DFT results

With DFT-r2SCAN, we obtain for the Ti3Ta3C4N2 (01-14) surface (P-3m1) a surface energy of 1.61 J/m².
With r2SCAN+rVV10, we obtain for the LiMgIn3As4 (101) surface (P-4m2) (remark: may be polar) a surface energy of 0.81 J/m².
With DFT-r2SCAN, we obtain for the (110) surface of SrMo2O7 (C2/c) a surface energy of 0.15 J/m².
Calculations on the Sr2MnWO6 (100) surface (P21/c) with DFT-r2SCAN (remark: perhaps lowered by a distortion) yield a surface energy of 1.00 J/m².